Calculated properties

Crystal & Symmetry & Functional & Result \\
\hline
trigonal ordered Cd$_{0.25}$Zn$_{0.75}$S & P3m1 & PET-OMAD-S (machine-learned potential) & elastic constant C44 22.95 GPa; Poisson's ratio (Hill average) 0.327; longitudinal speed of sound in a polycrystal 4.914 km/s; transverse speed of sound in a polycrystal 2.490 km/s; elastic Debye temperature 303.5 K \\
InGa2P2As & P3m1 & PET-MAD-S 1.6 (machine-learned potential) & elastic constant C44 34.16 GPa; Poisson's ratio (Hill average) 0.262; Vickers hardness (empirical estimate) 5.819 GPa; longitudinal speed of sound in a polycrystal 5.021 km/s; transverse speed of sound in a polycrystal 2.852 km/s; elastic Debye temperature 332.7 K \\